Calculations on MoOCl4 adsorbed on Si-terminated Mo3Si(110) precovered with 5.2 I per nm² (1.35 nm² cell) with RPBE//rev-vdW-DF2 (remark: the same calculation in rev-vdW-DF2 missed its lab check on clean surfaces; it binds differently on the clean surface) yield a change in adsorption energy relative to the clean surface (positive = weaker binding) of 1.17 eV. Calculations on SiH3SiHSiH3 adsorbed on Si-terminated IrSi(011) (axes b < a < c) precovered with 2.5 CH2CHCH2 per nm² (1.57 nm² cell) with RPBE//rev-vdW-DF2 (remark: the same calculation in rev-vdW-DF2 missed its lab check on clean surfaces; the layer rearranges into a higher form than its reference, and a lower one may exist; an adsorbate has partly split; an adsorbed state may be short-lived) yield a change in adsorption energy relative to the clean surface (positive = weaker binding) of 1.28 eV. With optB88-vdW//rev-vdW-DF2, we obtain for atomic H on MeCp/Ru(0001) (2.5 MeCp per nm²) (1.59 nm² cell) (remark: the same calculation in rev-vdW-DF2 missed its lab check on clean surfaces; the clean surface's cell may differ in width) a change in adsorption energy relative to the clean surface (positive = weaker binding) of 0.02 eV. Calculations on NH<sub>2</sub>NH(ads) on Rh(111) precovered with cyclopentadienyl (Cp) groups at 1.3 per nm² (1.57 nm² cell) with r2SCAN+rVV10//rev-vdW-DF2 (remark: the same calculation in rev-vdW-DF2 missed its lab check on clean surfaces; the slab's lower magnetic state isn't used; the clean surface's cell may differ in width) yield a change in adsorption energy relative to the clean surface (positive = weaker binding) of 0.24 eV. With r2SCAN+rVV10//rev-vdW-DF2, we obtain for IrCl(CO)<sub>3</sub> on Al/Ir-terminated IrAl(110) with 5.9 preadsorbed Cl atoms/nm² (1.02 nm² cell) (remark: the same calculation in rev-vdW-DF2 missed its lab check on clean surfaces; the layer rearranges into a higher form than its reference, and a lower one may exist; an adsorbed state may be short-lived; it may split as it lands) a change in adsorption energy relative to the clean surface (positive = weaker binding) of 1.11 eV. Calculations on SiH<sub>3</sub>CH<sub>3</sub> on Ni/Si-terminated NiSi(111) with 1.9 dmap nm⁻² preadsorbed (1.54 nm² cell, dmap: 1-dimethylamino-2-propoxide) with optB88-vdW//rev-vdW-DF2 (remark: the same calculation in rev-vdW-DF2 missed its lab check on clean surfaces; an adsorbed state may be short-lived; the layer has a lower arrangement that the search missed; the clean surface's cell may differ in width) yield a change in adsorption energy relative to the clean surface (positive = weaker binding) of -0.05 eV. With RPBE//rev-vdW-DF2, we obtain for CoCp(CO)2 adsorbed on Si-terminated CoSi2(111) precovered with 8.1 Cl per nm² (1.49 nm² cell) (remark: the same calculation in rev-vdW-DF2 missed its lab check on clean surfaces; the surface itself rearranges; it binds differently on the clean surface) a change in adsorption energy relative to the clean surface (positive = weaker binding) of 0.06 eV. With optB88-vdW//rev-vdW-DF2, we obtain for H2O adsorbed on Al/Rh-terminated RhAl(110) precovered with 6.9 Al(CH3) per nm² (1.01 nm² cell) (remark: the same calculation in rev-vdW-DF2 missed its lab check on clean surfaces; it binds differently on the clean surface) a change in adsorption energy relative to the clean surface (positive = weaker binding) of 0.36 eV. With optB88-vdW//rev-vdW-DF2, we obtain for SiH<sub>4</sub> adsorbed on silicon-terminated RhSi(011) with the MnP structure (lattice axes b < a < c) and a precoverage of 10.1 F per nm² (1.58 nm² cell) (remark: the same calculation in rev-vdW-DF2 missed its lab check on clean surfaces; the surface itself rearranges; the layer rearranges into a lower form than its reference; an adsorbed state may be short-lived; it may split as it lands; may include a further rebuilding of the surface; it binds differently on the clean surface) a change in adsorption energy relative to the clean surface (positive = weaker binding) of -0.24 eV. With r2SCAN+rVV10//rev-vdW-DF2, we obtain for HCOOH adsorbed on Mo(321) in the presence of 1.2 preadsorbed ethylbenzene molecules per nm² (1.67 nm² cell, PhEt: ethylbenzene) (remark: the same calculation in rev-vdW-DF2 missed its lab check on clean surfaces; the clean surface's cell may differ in width) a change in adsorption energy relative to the clean surface (positive = weaker binding) of -0.08 eV. With RPBE//rev-vdW-DF2, we obtain for MeCp-precovered Ir(211) (1.6 ligands/nm²) with adsorbed NH<sub>2</sub>NH (1.82 nm² cell) (remark: the same calculation in rev-vdW-DF2 missed its lab check on clean surfaces; the clean surface's cell may differ in width) a change in adsorption energy relative to the clean surface (positive = weaker binding) of 0.22 eV. With rev-vdW-DF2, we obtain for Si<sub>3</sub>H<sub>8</sub> on Ni-terminated δ-Ni<sub>2</sub>Si(100) (b < a < c setting) with 5.7 Cl nm⁻² preadsorbed (1.05 nm² cell) (remark: this method missed its lab check on clean surfaces; an adsorbed state may be short-lived; it may split as it lands; an adsorbate has partly split) a change in adsorption energy relative to the clean surface (positive = weaker binding) of 1.96 eV.